DFT results

compound & symmetry & case & method & remark & result \\
\hline
ZnCl$_{2}$ on an initially clean, non-crystalline InGaZnO$_{4}$ surface & - & 0.86 intact molecules per nm² & rev-vdW-DF2//r²SCAN+rVV10 & not checked against measurements; one small patch, and a learned potential made the glass & adsorbate binding energy E$_{b}$ (more negative = stronger binding) -2.39 eV \\
cadmium selenide (CdSe) & F$\bar{4}$3m & γ-line for a rigid shift of 1/6[11$\bar{2}$] on the (111) plane, glide-set slip next to an existing ISF, twinning path & LDA on r²SCAN geometries & not checked against measurements & unstable SFE with respect to the perfect crystal, out-of-plane relaxation only 672 mJ/m²; generalized stacking fault energy (GSFE) at the end of the slip path, referenced to the perfect crystal, relaxed only normal to the fault plane 9.2 mJ/m² \\
dissociative electron attachment to gas-phase WF$_{4}$(OH) producing WF$_{4}$⁻ and OH & - & - & PBE0-D3(BJ)//ωB97X-D3(BJ) & not checked against measurements & thermochemical threshold E$_{th}$(0 K) 2.05 eV \\
the second transition state in the aqueous cleavage of the Zr-O bond of Zr(OH)3-OZr(OH)3 (a cluster model of ZrO2) by HF2⁻ with NH4⁺ & - & 3 further explicit waters, etchant at 1 mol/L, its parts already together, a path on which the metal first binds the new group; at this point: 2 H transfers & ωB97M-V/SMD//B3LYP-D4 & - & Wiberg bond index (WBI) for the Zr-O bond to the departing group 0.51; intrinsic atomic orbital partial charge on the central zirconium atom 1.77 e; charge of the departing O atom in the intrinsic atomic orbital basis -0.82 e \\
second transition state in the aqueous cleavage of the Si-O bond of Si(CH(CH3)2)(OH)2-OSiH3 (a cluster model of a low-k film or a silane's monolayer) by water & - & 3 further explicit waters, in pure water, associative path; at this point: Si-O breaks and H transfer & ωB97M-V/SMD//B3LYP-D4 & - & Wiberg bond index (WBI) for the Si-O bond to the departing group 0.42; intrinsic atomic orbital partial charge on the central silicon atom 1.76 e; charge of the departing O atom in the intrinsic atomic orbital basis -0.95 e \\
reaction CHFBr$_{2}$(g) + e⁻ → CHFBr⁺(g) + Br⁻(g) + e⁻ & - & - & PBE0-D3(BJ)//ωB97X-D3(BJ) & not checked against measurements & thermochemical threshold E$_{th}$(0 K) 7.83 eV \\
clean Ir(100) surface after uptake of 10.2 H atoms/nm² & - & reaction 1/2 H2(g) → H(surface), A = 1.18 nm² per surface cell & RPBE//r²SCAN+rVV10 & r2SCAN+rVV10 missed its lab check & ΔE$_{r}$ averaged over coverage from 0 to this value -0.52 eV; average reaction energy from 6.8 per nm² to this coverage -0.56 eV \\
interstitial H in a stack of monoclinic HfO2(010) between Mo(110) electrodes with 5.6 more O per nm² & - & in the electrode, 3.3 Å from interface 1, 9.4×10¹³ cm⁻² & DFT (PBEsol) & one site in one model; only its sign was checked against measurements & change in electron barrier height, ΔΦ$_{B}$,n (positive = higher EWF) -0.01 eV \\
clean TiN(100) & - & ordered monolayer of the carboxylic acid C11H5F17O2 (R-COOH → RCOO* + ½ H2, R = 1H,1H,2H,2H-perfluorodecyl), molecules packed at 3.2 per nm², 2 to a cell & optB88-vdW on rev-vdW-DF2 geometries & not checked against measurements; noisy by about 0.05 eV & φ (uncoated substrate) 3.19 eV \\
wurtzite AlN & P63mc & C on N's site, charge +2, spin 1/2, about Cs symmetry, nucleus: Al with 4 N at 1.86 to 2.01 Å, 3.02 Å from the atom with the most spin, mean of 2 alike & HSE06 hybrid DFT & this charge is never the stable one; the ground state is unsure; the isotropic part lacks core polarization & isotropic hyperfine parameter a for ²⁷Al 23.6 MHz; axial part b of the aluminum-27 hyperfine interaction (A∥ = A$_{iso}$ + 2b) 3.16 MHz \\
SiH(OH)$_{2}$-GeH$_{3}$ + H$_{2}$O$_{2}$ reaction in water (Si–Ge bond oxidation, cluster model of SiGe) & - & 3 extra explicit H2O, [etchant] = 1 M, multistep oxidation pathway & ωB97M-V/C-PCM//B3LYP-D4 & this method missed its lab check & Gibbs free energy of the reactant complex relative to the separated reactants at 25 °C 20.6 kJ mol⁻¹; Gibbs free energy of the first intermediate (adduct) relative to the separated reactants at 25 °C 81.1 kJ mol⁻¹; Gibbs free energy of the second intermediate (adduct) relative to the separated reactants at 25 °C 46.4 kJ mol⁻¹; Gibbs energy of the third transition state relative to the separated reactants (Ge-O forms, Si-Ge breaks, O-O breaks and H transfer, 25 °C) 89.3 kJ/mol; Gibbs energy ΔG of the post-reactive complex relative to the reactants at infinite separation (25 °C) -458.6 kJ mol⁻¹ \\
isolated Mo adatom on V(110) & - & - & DFT (PBEsol) & - & distance to the closest V atom at the energetically most favorable site 2.24 Å; adatom z coordinate at its ground-state site, with the clean surface's topmost atom at z = 0 1.57 Å; Bader charge in the most favourable adsorption site -0.47 e; absolute Hirshfeld spin moment of the adatom at its most stable site 0.00 μB \\